First-principles data

We ran DFT (PBEsol) on Ga5Al2As4Sb3 (#160) (remark: without LO-TO splitting) and found that its ω_max(Γ) is 360 cm-1.
We ran DFT (r2SCAN) on Ga3NAs2 (#156) (under biaxial strain of +2.4% in the (10-10) plane, other dimensions fixed) (remark: without LO-TO splitting) and found that its ω_max(Γ) is 554 cm-1.